Simulation summary

Task: estimate the HSE06 ΔSCF result for an added Si atom (bonded to 4 O at 1.59 to 1.67 Å; 3.4 Å into the amorphous InGaZnO4 from the interface) at Si on Ga's site with added H (charge +2; 2.6 Å into the amorphous InGaZnO4 from the interface) in a stack of amorphous HfO2/amorphous InGaZnO4 heterostructure (remark: atoms' shifts narrowly missed their lab check; one small model of the interface; includes a wider rearrangement of the stack).
Answer: core-level Si 2p binding energy (from the valence band maximum of amorphous InGaZnO4, calibrated to one measured line) 100.10 eV

Q: What does r²SCAN ΔSCF give for an added Si atom (bonded to 5 O at 1.68 to 1.79 Å; 3.2 Å into the monoclinic HfO2(010) from the electrode's outer plane) at Si on Hf's site (3.2 Å into the monoclinic HfO2(010) from the electrode's outer plane) in a stack of monoclinic HfO2(010) between Pt(111) electrodes (remark: atoms' shifts narrowly missed their lab check; one small model of the interface; atoms move off their sites; the oxide's binding energies are probably too high)?
A: The core-level Si 2p binding energy (from the Fermi level, calibrated to one measured line) is 102.40 eV.